First-principles data

DFT-LDA gives the (100) surface of Pt7AlGe2 (space group I4/mmm) (4.0 Å film) a computed band gap of 0.00 eV. HSE06 hybrid DFT gives Sn3Ni2RhLa3(10-10) (space group P-62m, #189) (film thickness 6.4 Å) a density of states within about 0.2 eV of the Fermi level of 0.453 states/eV per atom.